DFT results

crystal & space group & system & method & remark & result \\
\hline
Pd5Zn2Si & Pbam & (100) surface, 13.4 Å film & r²SCAN+D3(BJ) & - & calculated VBM–CBM gap 0.00 eV \\
tetragonal CrAu8 (100) & I4/mmm, No. 139 & slab thickness = 8.6 Å & HSE06 & - & magnetic moment 0.50 μ_B/atom \\
hexagonal HfZrSnN & P-6m2, No. 187 & neutral N vacancy (V_N), 32 atoms per supercell & HSE06 & - & DOS near EF (about ±0.4 eV) 0.360 states/eV per atom \\
monoclinic IrPTe (001) & P2_1/c, No. 14 & slab thickness = 9.1 Å & HSE06 & - & E_vac − E_CBM 4.46 eV \\
MoAl5 & P6322 & Sn substituting for Al (site 2 of 3), 1 in 30 & r2SCAN & - & DOS near EF (about ±0.4 eV) 0.190 states/eV per atom \\
orthorhombic In2Te (010) & Cmcm, No. 63 & slab thickness = 6.5 Å & r2SCAN & - & DOS near EF (about ±0.2 eV) 0.343 states/eV per atom \\
rhombohedral Zr2B & R3m, No. 160 & - & PBEsol & - & DOS near EF (about ±0.2 eV) 0.803 states/eV per atom \\
trigonal CrCdO6I & P312, No. 149 & neutral O vacancy (V_O), 27 atoms per supercell & N12-SX & not the ground state & calculated maximum gap around the Fermi energy 2.086 eV; calculated gap between the highest occupied and lowest unoccupied levels 2.086 eV; net spin magnetic moment per cell 9 μB; largest single-site spin moment (m_max) 2.714 μB \\
TaPtAl & F-43m & - & PBEsol & - & average volume per atom 18.1 Å^3/atom \\
D019 WIr3 & - & Ag replacing Ir (Ag_Ir), 1 of 18 replaced & r²SCAN+SOC & - & DOS near EF (about ±0.4 eV) 0.575 states/eV per atom \\
monoclinic CaNbSi2O7 & C2, No. 5 & - & HSE06 & - & DOS near EF (about ±0.4 eV) 0.241 states/eV per atom \\
monoclinic ordered GeSe0.5Te0.5 (010) & Cm, No. 8 & slab thickness = 6.1 Å & GW (G0W0@PBE) & - & calculated VBM–CBM gap 1.62 eV \\
tetragonal BaMg2Sn2 (100) & P4/nmm, No. 129 & slab thickness = 7.3 Å & r2SCAN & - & mean nearest-neighbor separation 3.001 angstrom; film thickness measured between the outermost atomic centers 5.434 angstrom; shortest interatomic distance d_min 2.744 angstrom \\
triclinic ordered ReS0.5Te1.5 & P-1, No. 2 & isolated sheet, 1-layer & rVV10 & - & cleaving energy 0.44 J m-2 \\
trigonal InGa3Al2N6 (10-10) & P31m, No. 157 & slab thickness = 4.8 Å & LDA & - & ionization energy 5.93 eV \\
BaSrGa4O8 & Imm2 & Zn substituting for Ga, 1 in 8 & r²SCAN0 & doubtful & calculated maximum gap around the Fermi energy 3.554 eV \\
L21 TmPd2Sn & - & - & HSE06 & - & magnetic moment 0.47 μ_B/atom \\
Ti2CrTa3C6 & C2/m & neutral Ta vacancy (site 1 of 2), 24-atom cell & r2SCAN & - & DOS near EF (about ±0.4 eV) 0.281 states/eV per atom; spin polarisation of the electronic states near the Fermi level 29.40 %; net spin magnetic moment per cell 3.169 μB; largest single-site spin moment (m_max) 1.956 μB \\
Ba2NbN3 & C2/c & (001) surface, 13.1 Å film & r2SCAN & - & ionization energy 3.66 eV \\
tetragonal NaLiSeO4 & I-4, No. 82 & - & evGW0@r²SCAN & - & calculated maximum gap around the Fermi energy 8.243 eV; calculated gap between the highest occupied and lowest unoccupied levels 8.243 eV \\
rhombohedral W4C3 (11-20) & R-3m, No. 166 & slab thickness = 4.5 Å & r²SCAN+rVV10 & - & calculated VBM–CBM gap 0.00 eV \\
tetragonal Sc2ZrPd (110) & P4/mmm, No. 123 & slab thickness = 4.6 Å & r2SCAN & - & vacuum work function 3.32 eV \\
tetragonal Pd5Zn4Al (101) & P4/mmm, No. 123 & slab thickness = 9.0 Å & r²SCAN+SOC & - & vacuum work function 4.23 eV \\
CdHgZn2Se4 & Pm & - & PBEsol & - & shear sound speed (polycrystalline) 1.808 km s⁻¹; Debye characteristic temperature from elastic data 206.0 K \\
FePd2O6 & - & Co replacing Pd (Co_Pd) in a sheet, 1 of 8 replaced & r2SCAN & doubtful: the cells may be in different spin or electronic states, so their differences needn't come from the stated change & DOS near EF (about ±0.4 eV) 0.225 states/eV per atom; spin polarisation of the electronic states near the Fermi level -90.44 %; net spin magnetic moment per cell 9 μB; largest single-site spin moment (m_max) 2.297 μB \\
rhombohedral TiSTe & R-3m, No. 166 & isolated sheet, 1-layer & HSE06+D3(BJ) & - & calculated VBM–CBM gap 0.00 eV \\
Hf3Ti2S2Se8 & P3m1 & - & PBE0 & - & calculated maximum gap around the Fermi energy 1.291 eV; calculated gap between the highest occupied and lowest unoccupied levels 1.291 eV \\
orthorhombic La2Rh5B4 & Fmmm, No. 69 & - & PET-OMAD-S (machine-learned potential) & - & formation energy -0.70 eV atom⁻¹ \\
orthorhombic SrAuGa2Sn & Imm2, No. 44 & - & LDA & doubtful: it includes the strain energy of another functional's geometry & formation energy -0.55 eV atom⁻¹ \\
monoclinic In3AlP2As2 & C2, No. 5 & neutral P-on-In antisite (P_In) (site 2 of 2), 32 atoms per supercell & HSE03 & doubtful & net spin magnetic moment per cell 0.000 μB \\
monoclinic BaSr3Sn2O8 & Cm, No. 8 & - & rigid-ion Morse (force field) & doubtful & shear sound speed (polycrystalline) 3.028 km s⁻¹; Debye characteristic temperature from elastic data 404.1 K \\
rhombohedral aluminum carbide & - & Ge replacing C (Ge_C) (5-fold site), 1 of 27 replaced & OFR2 & doubtful: it includes the strain energy of another functional's geometry & ΔE_sub 4.10 eV \\